| formula | theory | remark | adsorption energy from the free atom (negative if bound) [eV] |
|---|---|---|---|
| a single Mg adatom on bare GaN(10-10) | rev-vdW-DF2 | the same calculation in r2SCAN+rVV10 missed its lab check on metal adatoms; the adatom is metastable, as it's lower once it enters or rearranges the surface | -1.622 |